With revPBE, we obtain for TiSnBa2O6 (space group P4/mmm) a calculated minimum direct band gap of 2.161 eV.